## (0001) surface of β-Si3N4 bearing 6.0 NH2 and 6.0 NH per square nanometer, band of the Si-N stretch of NH2 bonded to Si (one mode per cell) at the reacting site after the step N-H* + SiMe3Cl → N-SiMe2Cl* + CH4, simulation cell of 1.5 nm²
DFT-PBEsol results
remark: the product may have lower forms
mean length of the stretching bonds: 1.728 Å

## α-cristobalite SiO2(101) with 4.9 single silanols per nm², band of the Hf-O stretch of O bonded to Hf and Mg (one mode per cell) at the reacting site after the step Mg-O-H* + Hf(NMe2)4 → Mg-O-Hf(NMe2)3* + HNMe2 (earlier: MgCp2 binds at O-H and loses Cp as CpH, then H2O replaces the grafted group's Cp with OH, releasing CpH), 1.6 nm² cell
DFT-PBEsol results
remark: the product may have lower forms
mean length of the stretching bonds: 1.900 Å

## adsorbate-free Mo(110), band of the antisymmetric C-H stretch of CH3 bonded to Al (2 modes per cell) at the reacting site after the step AlHMe2 → AlMe2* + H*, simulation cell of 1.1 nm²
DFT-PBEsol results
remark: the product may have lower forms
mean length of the stretching bonds: 1.103 Å

## otherwise H-covered Si(110), band of the Ge-C stretch of CH3 bonded to Ge (one mode per cell) at the reacting site before the step CH3* + H* → CH4(g) (at two bonded surface atoms (Ge-CH3 and Ge-H)), 1.3 nm² cell
DFT-PBEsol results
mean length of the stretching bonds: 1.976 Å